Simulation summary

compound  case  method  remark  Ru 3d5/2 binding energy shift relative to the substrate peak [eV]
clean RuAl(110)  surface Ru atom (bonded to 6 Al and 4 Ru, and to C and Al of the adsorbate; 0.2 Å above the adsorbate-free surface's top heavy atom) beside reacted AlHMe2 (split into C2H6Al (on Ru) and H (on Ru)), areal coverage of 1.00 per square nanometer  PBEsol ΔSCF on r²SCAN+rVV10 geometries  its lab check passed, but had no case like this; other products may be lower  0.24